Calculated properties

ScIn2GaN4 (space group R-3m), (11-20) surface, 4.8 Å film by r2SCAN0 (remark: doubtful: the step to a band edge, which was taken from another method's bands, may not hold here) => computed VBM–CBM gap 0.67 eV
orthorhombic RuB₂, nickel substituting for ruthenium, on 1 of 8 sublattice sites by r²SCAN => a-axis length 2.870 Å, cell parameter along the b axis 4.618 Å, c 4.015 Å, avg. dopant–NN distance (8 neighbors) 2.134 Å, relative change in mean atomic volume -1.197 %
Ge₂SbAuTe₅(112̄0) surface (space group P3m1), 4.2 Å slab by LDA (remark: doubtful: it includes the strain energy of another functional's geometry) => surface energy σ 0.36 J m-2
B2PN (space group P4/mmm) by MACE-MPA-0 (machine-learned potential) => maximum phonon frequency at Γ (simulation cell) 623.9 cm-1
GeSi2N4 (space group Cc), Bi substituting for Ge, 1 in 4 by SCAN => net spin magnetic moment per cell 1 μ_B, max. atomic spin moment ms 0.199 μ_B
2H-SnS2 (space group P-3m1) by LDA => computed min. direct gap 1.363 eV [experimental value: smallest direct gap 2.88 eV (CdI2 type (C6), direct transition, optical absorption)]
PbSrCl₄, thin (112̄0)-oriented layer, approximately 8 Å thick, {110} in cubic notation, with germanium replacing the outermost lead by r²SCAN => electron affinity 3.09 eV
Sn₃Zr₂HfN₈ (space group C2/m) by SCAN => directionally averaged hole effective mass (harmonic mean) 0.433 m_e
Sn₃SiS₈ (space group C2/m), 2D form, 1-layer by HSE06@PBE => electron affinity 5.13 eV
TiKSe₂ (space group R3m) by MACE-MPA-0 (machine-learned potential) => elastic stiffness coefficient c44 26.10 GPa, Poisson's ratio (Voigt–Reuss–Hill average) 0.261, polycrystalline longitudinal sound velocity 4.219 km s⁻¹, vt (polycrystal) 2.400 km s⁻¹, θD from elastic constants 273.8 K
Ga2AlPAs2 (space group P3m1), Te substituting for As (next to 4 Ga), 1 in 8 by PBEsol (remark: doubtful: it includes the strain energy of another functional's geometry) => substitution energy E_sub 0.96 eV
FeCo, thin (010)-oriented layer, approximately 10 Å thick, {110} in cubic notation, with tungsten replacing the outermost iron by PBE => mean nearest-neighbour distance 2.450 Å, thickness between the outermost atoms 8.373 Å, nearest-neighbour separation between a substitutional atom and the host film 2.453 Å